Calculations on Ti3AlC (100)/InSb (100) with r2SCAN+rVV10 with HSE06 band edges (remark: this method failed a lab check: a barrier's change between two metals on one substrate) yield an n-SBH of -0.15 eV and a p-SBH of 0.24 eV. Calculations on the YAu/α-Ga2O3 (0001) interface with r2SCAN with HSE06 band edges (remark: this method failed its lab check) yield an n-SBH of -0.52 eV and a p-SBH of 5.14 eV. Calculations on Fm-3m ZrB12(111) on P63/mmc MoSe2(0001) with r2SCAN+rVV10 with HSE06 band edges (remark: this method failed a lab check: a barrier's change between two metals on one substrate) yield an n-SBH of 1.22 eV and a p-SBH of 0.18 eV. Calculations on the Ca/Ga2AsP (001) interface with r2SCAN with HSE06 band edges (remark: this method failed a lab check: a barrier's change between two contacts on one III–V crystal; this method failed a lab check: a barrier's change between two nitrides or other such compounds on Si or Ge) yield an n-SBH of 0.66 eV and a p-SBH of 1.15 eV. With r2SCAN with HSE06 band edges, we obtain for VCoSi on Ge(110) (remark: this method failed its lab check) an n-SBH of 0.55 eV and a p-SBH of 0.10 eV. With r2SCAN with hybrid band edges, we obtain for the a-Al2O3/InP heterojunction (remark: a learned potential made the glass; this method failed its lab check) a conduction band offset (barrier for electrons) of 2.929 eV and a valence band offset (barrier for holes) of 2.992 eV. With r2SCAN with HSE06 band edges, we obtain for the NiSb/Ge (001) interface (remark: this method failed its lab check) an n-SBH of 0.64 eV and a p-SBH of 0.01 eV. Calculations on P63/mmc Cd(10-11) on Fm-3m CoO(100) with r2SCAN+rVV10 with HSE06 band edges (remark: this method failed a lab check: a barrier's change between two metals on one substrate) yield an n-SBH of 2.02 eV and a p-SBH of 1.59 eV. Calculations on Ac (100)/BaO (100) with r2SCAN+rVV10 with HSE06 band edges (remark: this method failed a lab check: a barrier's change between two metals on one substrate) yield an n-SBH of 0.05 eV and a p-SBH of 3.17 eV. Calculations on the Ni2Si/BAs (110) interface with r2SCAN with HSE06 band edges (remark: this method failed a lab check: a barrier's change between two contacts on one III–V crystal; this method failed a lab check: a barrier's change between two nitrides or other such compounds on Si or Ge) yield an n-SBH of 1.35 eV and a p-SBH of 0.41 eV. Calculations on amorphous Er2Mg2O5 on GaN with r2SCAN with hybrid band edges (remark: a learned potential made the glass; this method failed a lab check: barrier for electrons; 4f levels left out) yield a conduction band offset (barrier for electrons) of 0.992 eV. Calculations on a film of Cu (111) on A-type sesquioxide-type La2O3 (0001) with r2SCAN+rVV10 with HSE06 band edges yield an n-SBH of 2.48 eV. With r2SCAN+rVV10 with HSE06 band edges, we obtain for single-layer α-In2Se3 (tetrahedral In down) in contact with Ti3C2Cl2 (remark: this method failed a lab check: a barrier's change between two contacts, against spectra) an n-SBH of 0.382 eV and a p-SBH of 1.156 eV. Calculations on a film of Pt3Sn (111) on zircon-type ZrSiO4 (101) with r2SCAN+rVV10 with HSE06 band edges yield an n-SBH of 3.31 eV. Calculations on the Zr3Co/AlN (0001) interface with r2SCAN with HSE06 band edges (remark: this method failed its lab check) yield an n-SBH of 2.86 eV and a p-SBH of 2.75 eV. With r2SCAN+rVV10 with HSE06 band edges, we obtain for Fe(110) on CaO(001) (rock salt structure) an n-SBH of 1.86 eV. Calculations on a film of TiN (001) on wurtzite-type BeO (11−20) with r2SCAN+rVV10 with HSE06 band edges yield an n-SBH of 3.76 eV. Calculations on the ScGa2/Ge (001) interface with r2SCAN with HSE06 band edges (remark: this method failed its lab check) yield an n-SBH of 0.25 eV and a p-SBH of 0.40 eV. Calculations on I41/amd YSi2(001) on Fd-3m Ge(100) with r2SCAN+rVV10 with HSE06 band edges (remark: this method failed a lab check: a barrier's change between two metals on one substrate) yield an n-SBH of 0.39 eV and a p-SBH of 0.28 eV. With r2SCAN+rVV10 with HSE06 band edges, we obtain for NbAs (101)/BaZnO2 (10-10) (remark: this method failed a lab check: a barrier's change between two metals on one substrate) an n-SBH of 0.65 eV and a p-SBH of 3.33 eV. With r2SCAN with HSE06 band edges, we obtain for the ZrSi/Si (001) interface, with Ca segregated at the interface (remark: this method failed its lab check) an n-SBH of 0.35 eV and a p-SBH of 0.76 eV. Calculations on ErZn12 on AlGaN2(10-10) with r2SCAN with HSE06 band edges (remark: this method failed its lab check; 4f levels left out) yield an n-SBH of 2.12 eV and a p-SBH of 2.06 eV. Calculations on the a-Ga0.5Hf0.5O1.5N0.17/GaN heterojunction with r2SCAN with hybrid band edges (remark: a learned potential made the glass; this method failed a lab check: barrier for electrons) yield a conduction band offset (barrier for electrons) of 1.286 eV. Calculations on MoSi2 (001)/TaON (11-1) with r2SCAN+rVV10 with HSE06 band edges (remark: this method failed a lab check: a barrier's change between two metals on one substrate) yield an n-SBH of 0.27 eV and a p-SBH of 2.81 eV. Calculations on Pt2Ga3 on Si(110) with r2SCAN with HSE06 band edges (remark: this method failed its lab check) yield an n-SBH of 0.68 eV and a p-SBH of 0.44 eV. With r2SCAN with HSE06 band edges, we obtain for the Ti2AlN/CdS (10-10) interface (remark: this method failed a lab check: a barrier's change between two contacts on one III–V crystal; this method failed a lab check: a barrier's change between two nitrides or other such compounds on Si or Ge) an n-SBH of 0.10 eV and a p-SBH of 2.06 eV. Calculations on the CaSi/Ge (111) interface with r2SCAN with HSE06 band edges yield an n-SBH of 0.50 eV and a p-SBH of 0.15 eV. Calculations on Y2BiO2 (101)/BaSi2O5 (100) with r2SCAN+rVV10 with HSE06 band edges (remark: this method failed a lab check: a barrier's change between two metals on one substrate) yield an n-SBH of 1.50 eV and a p-SBH of 5.18 eV. Calculations on Sb_As at the TiN(001)/In0.5Ga0.5As(001) interface (areal density 1.44 × 10¹⁴ cm⁻²) with HSE06 hybrid DFT (remark: the Fermi level reaches a band edge; an idealized interface; the same calculation in r2SCAN failed its lab check on Si and Ge) yield a Φ_Bn of -0.21 eV and a p-type SBH of 0.84 eV. Calculations on a film of Cu (111) on fluorite-type BaF2 (111) with r2SCAN+rVV10 with HSE06 band edges yield an n-SBH of 3.77 eV. Calculations on the Pd5B2/AlGaN2 (000-1) interface with r2SCAN with HSE06 band edges (remark: this method failed its lab check) yield an n-SBH of 2.35 eV and a p-SBH of 1.83 eV. With r2SCAN with HSE06 band edges, we obtain for Li on GaN(10-10) (remark: this method failed its lab check) an n-SBH of 0.91 eV and a p-SBH of 2.25 eV.